Simulation summary

At the DFT (PBEsol) level, a neutral nickel-site vacancy (VNi) (10-fold site) in Ni3Si4 (space group P-1, no. 2) (nickel-rich, 35 atoms/cell) shows a formation energy of 1.75 eV.

According to vdW-DF, a (001) slab of Mg2GaAl2 (space group P2/m, no. 10) (13.8 Å thick) has an average DOS within approximately ±0.2 eV of the Fermi level of 0.529 states/eV per atom.

At the DFT (r2SCAN) level, a (100) slab of Ta4WC5 (space group C2/m, no. 12) (9.0 Å thick) shows a mean distance to the closest neighbouring atom of 2.090 Å, a separation of the film's two opposite outermost atomic planes of 7.832 Å and a closest atom–atom distance of 1.990 Å.

At the DFT (PBEsol) level, a neutral rhodium-site vacancy (VRh) (next to 1 Pd and 11 Rh) in Rh8Pd (space group I4/mmm, no. 139) (rhodium-rich, 27 atoms/cell) shows a formation energy of 2.12 eV.

According to DFT (PBEsol), a (100) slab of VAu (space group P21/m, no. 11) (5.5 Å thick) has a mean distance to the closest neighbouring atom of 2.531 Å, a separation of the film's two opposite outermost atomic planes of 3.611 Å and a closest atom–atom distance of 2.345 Å.

According to DFT (r2SCAN), a (100) slab of Cu7Al3 (space group C2/m, no. 12) (6.4 Å thick) has an E_surf of 1.75 J/m².

At the r2SCAN+SOC level, a substitutional aluminum impurity at the silver site (AlAg) in PtAg3 (space group Pm-3m, no. 221) (1/24 substitution) (remark: doubtful: it includes the strain energy of another functional's geometry) shows a ΔE_sub of -1.67 eV.

At the DFT (r2SCAN) level, a substitutional niobium impurity at the titanium site (NbTi) (site 2 of 4) in Ti4Cu3Al (space group P4mm, no. 99) (1/16 substitution) shows a ΔE_sub of 0.43 eV.

According to rev-vdW-DF2, a (100) slab of WPd3 (space group Pmmn, no. 59) (9.0 Å thick) (remark: doubtful: it includes the strain energy of another functional's geometry) has an E_surf of 2.27 J/m².

According to DFT (r2SCAN), Sr5Mg (space group R32, no. 155) has an average DOS within approximately ±0.2 eV of the Fermi level of 1.115 states/eV per atom.

According to PET-OMat-S (machine-learned potential), HfTaNbWC4 (space group Cm) has a compression modulus of 286 GPa.

According to DFT (r2SCAN), a (101) slab of Mg2Sc2Zr (space group I4/mmm, no. 139) (9.5 Å thick) has an E_surf of 1.36 J/m².

At the r2SCAN+D3(BJ)-ATM level, Sb substituting for Se in a sheet of MoSSe (1 in 12) (remark: doubtful) shows an electron affinity of 5.39 eV.

At the DFT (PBEsol) level, MgZr5Zn4 (space group P4/mmm, no. 123) shows a V/N of 18.5 Å^3/atom.

According to DFT (PBEsol), a substitutional potassium impurity at the strontium site (KSr) in strontium disilicide (space group R-3m, no. 166) (1/8 substitution) has a ΔE_sub of 1.52 eV.

At the mTASK level, Sr2In (space group I4/mmm, no. 139) shows an average DOS within approximately ±0.4 eV of the Fermi level of 0.552 states/eV per atom.